First-principles data

Ru₂Ir₉Co (P4/mmm) by vdW-DF2 -> density of electronic states g(E) within roughly 0.4 eV on either side of the Fermi level 0.978 states/eV per atom
SrMgAlSn₂ (I-4m2), Sb substituting for Sn (Sb_{Sn}), 1 in 10 by DFT-r2SCAN -> cell parameter a 4.514 Å, lattice parameter c 13.38 Å, mean dopant-site bond length (CN = 5) 2.966 Å, per-atom volume change ΔV/V_0 0.635 %